Formula	Symmetry	Functional	Remark	Result	measured
TiAl(101) bonded to MgAl$_2$O$_4$(001)	-	r²SCAN+rVV10	-	spacing 2.09 Å	-
orthorhombic YAlO$_3$(001) with a C15 HfMo$_2$(110) overlayer	-	r²SCAN+rVV10	this method failed a lab check: work of separation	work of separation 2.65 J/m²	-
hexagonal MnTe(10-10) with a rock-salt NaI(100) overlayer	-	r²SCAN+rVV10	-	work of separation 0.165 J/m²; shortest distance across 3.63 Å; interface dipole -0.0218 eV	-
rocksalt mercury(II) oxide	Fm-3m	r²SCAN+rVV10	-	formation energy -0.32 eV per atom	HgO (Pnma): formation enthalpy -90.79 kJ/mol, or -0.4705 eV/atom (298 K)